First-principles data

We ran r²SCAN on Si (100) contacted by TaN and found that its interface energy is 0.22 J/m².
We ran r²SCAN on Sc$_{2}$NiIr (P4/mmm, No. 123) and found that its field gradient's asymmetry (Ir) is 0.00, its quadrupole coupling size (Ir) is 137 MHz and its highest NQR line (Ir) is 68.3 MHz.